Formula & System & Functional & Remark & Result \\
\hline
Mo(N(CH3)2)4 adsorbed on Mo(110) precovered with 3.4 N(CH3)2 per nm² & 1.75 nm² cell & r2SCAN+rVV10//rev-vdW-DF2 & the same calculation in rev-vdW-DF2 missed its lab check on clean surfaces & energy of adsorption (negative = exothermic) -1.27 eV \\
CH₄ on Al/Ni-terminated NiAl(110) in the presence of preadsorbed CH₃ (8.5 × 10¹⁴ cm⁻²) & 0.94 nm² cell & rev-vdW-DF2 & this method missed its lab check on clean surfaces & energy of adsorption (negative = exothermic) -0.13 eV; E_ads − E_ads(clean surface), positive if weaker -0.02 eV \\
HCHO adsorbed on Mo/N-terminated β-Mo2N(001) & - & optB88-vdW//rev-vdW-DF2 & the same calculation in rev-vdW-DF2 missed its lab check & energy of adsorption (negative = exothermic) -2.27 eV; ΔE_form with CH₄, H₂O and H₂ gases as the energy reference -0.01 eV \\
(3-dimethylaminopropyl)dimethylindium adsorbed on α-cristobalite SiO2(101) with 4.9 single silanols per nm² & coverage 0.61 per nm², intact & RPBE-D3//r2SCAN+rVV10 & the same calculation in r2SCAN+rVV10 missed its lab check & adsorption energy, defined as E(adsorbate/surface) − E(surface) − E(free adsorbate) -0.73 eV \\
cyclo[CH₂CH₂CH₂CH₂CHCH](ads) on TiN(100), N/Ti-terminated & - & RPBE//rev-vdW-DF2 & the same calculation in rev-vdW-DF2 missed its lab check & energy of adsorption (negative = exothermic) 0.32 eV; reaction energy of formation from gaseous CH₄ and gaseous H₂ 6.34 eV \\
CH₃ on the mixed aluminum/iridium-terminated IrAl (110) surface & - & optB88-vdW//rev-vdW-DF2 & the same calculation in rev-vdW-DF2 missed its lab check & energy of adsorption (negative = exothermic) -1.99 eV; reaction energy of formation from gaseous CH₄ and gaseous H₂ 0.42 eV \\
Si₂Cl₆ on clean Cu(111) & coverage 1.14 per nm², intact & rev-vdW-DF2 & the same calculation in r2SCAN+rVV10 missed its lab check; at best metastable, as a reacted form is lower in r2SCAN+rVV10 & adsorption energy, defined as E(adsorbate/surface) − E(surface) − E(free adsorbate) -0.50 eV \\
SiH3I adsorbed on Ru/Si-terminated CsCl-type RuSi(110) & - & optB88-vdW//rev-vdW-DF2 & the same calculation in rev-vdW-DF2 missed its lab check; a pose with a barely broken bond is lower; some starts fell apart, so it may be short-lived & energy of adsorption (negative = exothermic) -1.59 eV; ΔE_form with SiH₄, HI and H₂ gases as the energy reference -2.25 eV \\
surface-bound SiCl₃F on silicon-terminated NbSi₂(101̄2) & - & RPBE//rev-vdW-DF2 & the same calculation in rev-vdW-DF2 missed its lab check & energy of adsorption (negative = exothermic) 0.21 eV; E_f (vs. HF(g), SiH₄(g), HCl(g), H₂(g)) -3.00 eV \\
H2O2 adsorbed on amorphous Al2O3 with 7.2 OH per nm² & coverage 0.90 per nm², intact & rev-vdW-DF2//r2SCAN+rVV10 & not checked against measurements; one small patch, and a learned potential made the glass; the surface is metastable, as it has a lower form & adsorption energy, defined as E(adsorbate/surface) − E(surface) − E(free adsorbate) -1.22 eV \\
SiH(NMe2)3 adsorbed on Si(100)-(2×1), with one NH2 and one H on each dimer, and every NH2 on the same side of the row & coverage 0.85 per nm², intact & ωB97M-V//r2SCAN+rVV10 & not checked against measurements & adsorption energy, defined as E(adsorbate/surface) − E(surface) − E(free adsorbate) -0.74 eV \\
NH₂/c-TaN(100), clean surface, distorted & coverage 0.65 per nm², intact & RPBE & the same calculation in r2SCAN+rVV10 missed its lab check; the thin slab distorts; the surface is metastable, as it has a lower form & adsorption energy, defined as E(adsorbate/surface) − E(surface) − E(free adsorbate) -3.11 eV \\